Crystal & Symmetry & Functional & Lattice constant a [Å] & Length of lattice vector c [Å] & Crystallographic density D_x [g/cc] & Mean nearest-neighbour distance [Å] & d_min(Co–first shell) [Å] & d_max from Co to its first coordination shell [Å] \\
\hline
tetragonal Ti₄Co₅Ni & P4/mmm, No. 123 & GGA-PBEsol & 2.982 & 13.63 & 7.467 & 2.484 & 2.443 & 2.982 \\